1. CaYCu2Ga in Imm2: MACE-MPA-0 (machine-learned potential) G_Hill 20.98 GPa, polycrystalline Young's modulus (Hill) 56.05 GPa, ν_VRH 0.335, polycrystalline longitudinal sound velocity 3.994 km s⁻¹, transverse sound velocity vt of the polycrystalline aggregate 1.987 km s⁻¹, Debye temperature (elastic) 243.1 K
2. Al3 Co3 Ta1 W1 in Pmm2, orthorhombic: r2SCAN (remark: doubtful) G_Hill 78.58 GPa, polycrystalline Young's modulus (Hill) 206.2 GPa, atomic orbital magnetic moment (most magnetic element) 0.078 Bohr magnetons, ν_VRH 0.312, polycrystalline longitudinal sound velocity 5.505 km s⁻¹, transverse sound velocity vt of the polycrystalline aggregate 2.878 km s⁻¹